CaSnTe2 (R-3m) / PET-OMat-S (machine-learned potential) (remark: without LO-TO splitting) / highest Γ-point phonon frequency: 174 cm-1
KAcSeTe (R3m) / PET-OMat-S (machine-learned potential) (remark: without LO-TO splitting) / highest Γ-point phonon frequency: 132 cm-1
AgSc2AsSe2 (I-4m2), fixed AgGa2AsSe2 cell / PET-OMat-S (machine-learned potential) (remark: without LO-TO splitting) / highest Γ-point phonon frequency: 316 cm-1
MnHfF6 (R-3), on the lattice of MnTiF6 / PBEsol (remark: without LO-TO splitting) / highest Γ-point phonon frequency: 628 cm-1
CsRbV2P4 (F-43m) / r2SCAN (remark: without LO-TO splitting) / highest Γ-point phonon frequency: 524 cm-1
VSi2 (Fddd) / HSE06 (remark: without LO-TO splitting) / highest Γ-point phonon frequency: 508 cm-1
MgScCuSn (F-43m) / HSE06 (remark: without LO-TO splitting) / highest Γ-point phonon frequency: 222 cm-1
NiSnF6 (R-3) / SevenNet-l3i5 (machine-learned potential) (remark: without LO-TO splitting) / highest Γ-point phonon frequency: 572 cm-1